Compound, Case, Functional, Remark, Substitution energy [eV]
pilsenite (Bi4Te3), "Se(Te) center (3-fold site), substituted fraction x = 1/12", MACE-MPA-0 (machine-learned potential), doubtful: it includes the strain energy of another functional's geometry, -0.14